Calculated properties

| crystal | system | functional | remark | net spin moment (charge state 0) [μB] | shortest distance across the vacancy, In-In (charge state 0) [Å] |
|---|---|---|---|---|---|
| an O vacancy near the interface of amorphous HfO2 on amorphous InGa3Zn2O8 | 4.0 Å into the amorphous InGa3Zn2O8 from interface 2, at a site bonded to 1 Ga + 3 In | HSE06 | one site in one model | 0.00 | 3.04 |